Calculated properties

[DFT (r2SCAN)] K2VO2(PO4) [P2_1/c, monoclinic]: n-type DOS effective mass = 20 mₑ, electron effective density of states (Nc) at 300 K = 2.2e+21 per cm³, spacing of the two lowest CBs = 0.00 eV, effective mass (holes) = 29 mₑ, hole DOS mass m_dh = 21 mₑ, N_v at 300 K = 2.5e+21 per cm³
[DFT (r2SCAN)] MgIn3Sn4 [P4/mmm, tetragonal]: lightness (L*) = 94, redness (a*) = 0.00, CIELAB b* (+ yellow, − blue) = 0.00, C*_ab = 0.00
[r²SCAN+rVV10] Nb3VTe6 [P6322]: Nb 4d electron count per atom (filled states) = 4.4, centre of gravity of the occupied Nb 4d states with respect to the Fermi energy = -2.56 eV, V 3d electron count per atom (filled states) = 3.9, centre of gravity of the occupied V 3d states with respect to the Fermi energy = -2.06 eV, Te 5s electron count per atom (filled states) = 1.7, centre of gravity of the occupied Te 5s states with respect to the Fermi energy = -11.95 eV
[DFT (r2SCAN)] Sr2MgAu4Si3 [P-4m2, tetragonal]: shear modulus = 36.4 GPa, Young's modulus = 95.9 GPa, Poisson's ratio ν = 0.32, density = 8.66 g/cc, bulk modulus = 86.5 GPa, universal elastic anisotropy (A_U) = 0.28
[DFT (r2SCAN)] Mg2Pd4SnBi [R-3m, rhombohedral]: reflectivity at 450 nm = 47 %, reflectivity at 550 nm = 43 %, reflectivity at 633 nm = 46 %, reflectivity at 650 nm = 47 %
[r²SCAN+rVV10] C8H10N8O4Zn2 [C2/c]: electron effective mass m* = 5.80 mₑ
[DFT (r2SCAN)] ZnGa4 [Fmmm, orthorhombic]: lightness (L*) = 96, redness (a*) = 1, CIELAB b* (+ yellow, − blue) = -1, C*_ab = 2
[DFT (r2SCAN)] NbVMoRu [P4mm, tetragonal]: ρλ along the worst axis = 15.9 ×10⁻¹⁶ Ω m²
[DFT (r2SCAN)] HgPdRh2O6 [Cmmm, orthorhombic]: Hg 5d electron count per atom (filled states) = 9.9, centre of gravity of the occupied Hg 5d states with respect to the Fermi energy = -5.64 eV, Pd 4d electron count per atom (filled states) = 8.4, centre of gravity of the occupied Pd 4d states with respect to the Fermi energy = -2.58 eV, Rh 4d electron count per atom (filled states) = 7.0, centre of gravity of the occupied Rh 4d states with respect to the Fermi energy = -3.04 eV
[r²SCAN+rVV10] C12H9ClN4OS [P-1, triclinic]: elastic constant C11 = 26.9 GPa, elastic constant C12 = 9.5 GPa, elastic constant C13 = 7.0 GPa, elastic constant C22 = 25.3 GPa, elastic constant C23 = 16.1 GPa, elastic constant C33 = 16.7 GPa
[DFT (r2SCAN)] Sc8FeCu2 [C2/m, monoclinic]: shear modulus = 37.2 GPa, Young's modulus = 95.0 GPa, Poisson's ratio ν = 0.28, density = 4.10 g/cc, bulk modulus = 70.6 GPa, universal elastic anisotropy (A_U) = 0.29
[r²SCAN+rVV10 shifted to the HSE06 gap] Cs2Ag2MgBr6 [R-3m]: n_⊥c (λ = 589 nm) = 1.93, n_c(589 nm) = 1.83